[r2SCAN on r2SCAN+rVV10 geometries] isolated slab with 6 metal-atom layers built from bulk P21/c HfO2 in the (-111) orientation, 2×1 cell, bare, doped with 1 Si for Hf per 87 Å² cell, dopants in the outermost cation layer (remark: the same calculation in r2SCAN+rVV10 missed its lab check): Si segregation energy relative to the slab centre (negative if favourable) = -1.262 eV per Si
[ωB97M(2) with measured sublimation enthalpies] reaction 1/2 [RhCl(PF3)2]2(g) + 1/6 (CH3)2NNH2(g) → Rh(s) + 2 PF3(g) + 1/3 HCN(g) + HCl(g) (remark: the same calculation in ωB97M-V missed its lab check): heat of reaction at 298 K (ΔH) = 1.42 eV
[HSE06 on r2SCAN geometries] a-InGaZnO4 cooled at a rate of 3 × 10¹² K/s, Ga atom (bonded to 4 O; 3.73 Å from the defect) at an O vacancy (charge +2; the missing O was bonded to 1 In, 1 Ga and 2 Zn; nearest metals Zn at 2.1 Å, In at 2.2 Å, Zn at 2.3 Å, Ga at 2.6 Å and Ga at 3.6 Å) (remark: such values missed their lab check; a learned potential made the glass; includes a lasting rearrangement of the glass): ⁷¹Ga quadrupole coupling C_Q (eQV_zz/h) = 19.9 MHz
[RPBE] chlorine at the coincidence-lattice interface of iridium (111) with the titanium-terminated (111) face of TiN, one solute atom per 1.02 nm², with TiN strained 0.8% and 0.8% to fit a 16:13 surface-cell match at 13.9° rotation (remark: the same calculation in r2SCAN missed its lab check; an idealized interface, with no sites tried inside the TiN; the conductor would break within itself first): Rice-Wang embrittlement energy per solute atom, signed negative for embrittlers and positive for cohesion enhancers, solute ending up on the TiN fracture surface = -6.54 eV
[PBEsol on HSE06 geometries] m-ZrO2, V_{O}, charge -1, spin 1/2, on the O site with 4 Zr at a mean 2.21 Å, about C1 symmetry, nucleus: Zr with 6 O at 2.10 to 2.29 Å, with the most spin (remark: hardly checked against measurements for such a metal; much of the isotropic part may be the PAW potential's error; the isotropic part is numerically unsure by about 3 MHz; the orbital term is left out, and may be large; the isotropic part lacks core polarization): ⁹¹Zr isotropic hyperfine coupling constant = 24.8 MHz
[r2SCAN meta-GGA] amorphous multicomponent oxide with In, Ga and Zn cations in a mole ratio of 1:3:2, O atom (bonded to 1 In, 1 Ga and 1 Zn; to 1 In, 1 Ga and 2 Zn without the defect; 3.18 Å from the defect) at an O vacancy (charge 0; the missing O was bonded to 2 In and 1 Ga; nearest metals Ga at 1.6 Å, In at 1.7 Å, In at 2.2 Å, Zn at 2.7 Å and Ga at 2.7 Å) (remark: not checked against measurements; a learned potential made the glass; with the core hole its sign may differ): ΔEB(O 1s, initial state) with respect to the pristine-film O average = 0.00 eV, initial-state contribution to the O 1s binding energy shift, referenced to the same atom with no defect present = -0.26 eV
[ωB97M-V/SMD//B3LYP-D4 with 12 explicit outer waters] aqueous speciation reaction [SbCl2(OH)(H2O)] + Cl⁻ + H⁺ = [SbCl3(H2O)] + H2O (remark: not checked against measurements, and ωB97M-V/SMD's mean absolute error on binding constants is 1.8 log units): logarithmic equilibrium constant log K at 25 °C = -2.4, standard-state reaction Gibbs free energy (25 °C) = 13.6 kJ/mol
[PBE0-D3(BJ)//ωB97X-D3(BJ)] dissociative electron capture by gaseous HfH2Cl2 to give HfH2Cl + Cl⁻ (remark: not checked against measurements): thermochemical threshold at 0 K = 1.95 eV
[B2GP-PLYP-D3(BJ)//ωB97X-D3(BJ)] the gas-phase dissociative ionization e⁻ + n-C3F7I → CF2ICF2⁺ + CF3 + 2 e⁻, parent molecule: heptafluoro-1-iodopropane (remark: this method's mean absolute error is over its lab check's limit): thermochemical threshold at 0 K = 12.24 eV
[PBEsol on r2SCAN geometries] tetragonal MoSi2 (I4/mmm, No. 139), Se_Si at the (110) stacking fault, rigid-body shift (1/4)[1-11] (remark: not checked against measurements): ΔE_seg (site adjacent to the fault plane, nearest position, negative = segregation favored) = 0.483 eV, ΔE_seg (most favorable site near the fault, negative = segregation favored) = 0.067 eV
[r2SCAN on r2SCAN+rVV10 geometries] silanol-terminated SiO2 (α-cristobalite, (101) face) with 4.9 single ≡Si–OH sites per nm², O atom (in C2H6InO3; bonded to 2 O) of the adsorbed product of the step O-InMe2* + O3 → O-InMe(OOOMe)* (earlier: InMe3 binds at O-H and loses Me as CH4), adsorbed at a surface density of 0.61 × 10¹⁴ per cm² (remark: the product may have lower forms): Bader charge on O in the ground state = -0.07 e, final-state partial charge on O from Bader analysis, including the charge of the core hole = 0.02 e, adsorbate Bader electron gain in the core-hole state (overstates charge transfer) = 0.12
[PBEsol on rescaled r2SCAN geometries] orthorhombic TiSi (Pnma, No. 62), O_{i}, lowest-energy site, O referenced to gas-phase O2 (remark: not checked against measurements): solution energy E_sol excluding zero-point energy = -1.37 eV, heat of solution with the ZPE correction calculated in r2SCAN = -1.35 eV
[PBE0-D3(BJ)//ωB97X-D3(BJ)] reaction SiCl2(C2H4)(g) + e⁻ → SiCl(C2H4)⁺(g, rearranged) + Cl⁻(g) + e⁻ (remark: not checked against measurements): thermochemical threshold at 0 K = 8.37 eV
[rev-vdW-DF2] In/H/Si(100)-(2×1) (single In adatom, one H per dimer atom), not reacted with the substrate (remark: the same calculation in r2SCAN+rVV10 missed its lab check): adsorption energy relative to the isolated gas-phase atom (positive = exothermic) = 1.10 eV
[rev-vdW-DF2] in-plane V_S–V_S divacancy in free-standing monolayer 1T-ZrS2 (remark: depends on the cell's size; not checked against measurements): complex binding energy (energy released on pairing) for neutral pair from neutral constituents = -0.18 eV
[HSE06 (partly with r2SCAN force constants) + T-matrix and Boltzmann transport] 4H-SiC, Be_{C}, 4H crystal with 1E20 cm-3 defects of charge +4, Be shifted off the k-type C site as in a vacancy-interstitial complex, carrier-phonon scattering omitted, orientation-averaged (remark: the same calculation in r2SCAN missed its lab check on dopants that give free carriers; the defect's scattering is probably a little low; from a small supercell, whose images affect the defect strongly): lattice thermal conductivity suppression (1 − κL/κL,0) at room temperature = 58 %, thermal resistivity increment ΔW (300 K) = 2.9 m K/kW